Simulation summary

HfAl2O5 in non-crystalline form, reaction Hf-O + HBr → Hf-Br + H-O of one molecule with one Hf-O bond, at one 2.96 Å bond picked as typical, with the attacked Hf bonded to 6 O, and the leaving O to 3 Al at angles of 74°, 77° and 136° to the bond, before the molecule comes by r²SCAN+rVV10 (remark: a learned potential made the glass) -> q_Bader(attacked Hf) 2.56 e, Bader charge of the leaving oxygen -1.66 e